Compound, Symmetry, Method, E_form [eV atom⁻¹]
orthorhombic PtSn2O6, Pnnm, r²SCAN, -1.38
trigonal Ba2PdH4, P3m1, r2SCANh, -0.48
monoclinic Ca(O2)2, C2, r²SCAN, -1.11
Ba3V2S8, R-3m, PBE, -1.47
cubic Sc4Rh7Si6, Im-3m, r²SCAN, -1.11
trigonal K2GeTeO6, P-31c, r2SCAN+rVV10, -1.72
orthorhombic BaAgF4, Cmc21, r²SCAN, -2.74
cubic KOs2O6, Fm-3m, PBE, -1.13
tetragonal Lu2ScTl3, P4/mmm, r²SCAN, -0.32
orthorhombic CoFeF6, Imma, r2SCAN+U, -2.35
trigonal BaPb2F6, P-3m1, PBE, -2.74
orthorhombic VWRe2B4, Pmm2, r²SCAN, -0.42